Simulation summary

Calculations on an O atom (bonded to 1 In, 1 Ga and 1 Zn; 3.67 Å from the defect) at an O vacancy (charge +2; the missing O was bonded to 2 In, 1 Ga and 1 Zn; nearest metals In at 2.0 Å, Zn at 2.1 Å, Ga at 2.3 Å, In at 2.8 Å and In at 2.8 Å) in amorphous InGaZnO4 (cooled at 3 K/ps) with HSE06 on r²SCAN geometries (remark: such values missed their lab check; a learned potential made the glass; includes a lasting rearrangement of the glass) yield a C_Q(¹⁷O) of 4.29 MHz.